InGaZnO4 (P2/m), vacancy–H defect pair (V_{In}–H_{i}), Ga and Zn ordered in rows, charge -1, spin 1/2, on the In site with 6 O at a mean 2.19 Å, about Cs symmetry, nucleus: In with 6 O at 2.10 to 2.27 Å, 2.23 Å from the atom with the most spin, mean of 2 alike | r2SCAN on HSE06 geometries (remark: the isotropic part lacks core polarization) | indium-115 isotropic HFC constant -79.2 MHz | b(¹¹⁵In) (A∥ = a + 2b) -2.38 MHz